Calculated properties

ErSI (R-3m), temperature: 300 by r2SCAN+rVV10 → lattice thermal conductivity along the most conductive direction at 300 K (dispersion-corrected r2SCAN) 2.6 W/mK, directionally averaged lattice thermal conductivity κl at 300 K for a monoisotopic composition (Peierls–Boltzmann equation, r2SCAN) 1.95 W/mK, four-phonon contribution to the total scattering rate of heat-carrying phonons at 300 K (BTE, r2SCAN) 8 %, mean free path above which phonons carry half of the heat at 300 K (Boltzmann transport, r²SCAN) 17.0 nm